Calculated properties

Na₂LiTlI₄ [Cmmm] by HSE06 hybrid DFT => computed band gap 3.55 eV
CsRbAgSb [Ama2], +3% isotropic strain within the (001) plane by r2SCAN meta-GGA => lattice constant a 6.923 Å, lattice constant b 8.741 Å, lattice constant c 11.21 Å, density 4.387 g/cm³, mean distance to the nearest neighbour 3.239 Å, shortest distance from Ag to its first shell of neighbours 2.717 Å